First-principles data

[LC-ωPBE-D3(BJ)/SMD//B3LYP-D4 with no outer waters] aqueous conversion of [Co(C2H7O7P2)(H2O)4]²⁺ (octahedral, singlet, ligand bound by 2 phosphoryl O, protonated at alcohol O and phosphoryl O ×3) to [Co(C2H7O7P2)(H2O)5]²⁺ (octahedral, singlet, ligand bound by 1 phosphoryl O, protonated at alcohol O and phosphoryl O ×3), balanced by liquid water; ligand, in any protonation state: 1-hydroxyethane-1,1-diphosphonate (remark: not checked against measurements): standard free energy change ΔG° at 25 °C = 15.3 kJ/mol
[ωB97M-V/SMD//B3LYP-D4 with no outer waters] the aqueous conversion of [MoOF(OH)3(H2O)]⁻ (distorted octahedral, doublet) to [MoOF(OH)3]⁻ (square pyramidal, doublet), balanced by liquid water (remark: not checked against measurements): standard free energy change ΔG° at 25 °C = -15.4 kJ/mol